Compound & Space group & Theory & B0 [GPa] \\
\hline
CsClF & I4/mmm, #139 & DFT-PBEsol & 20 \\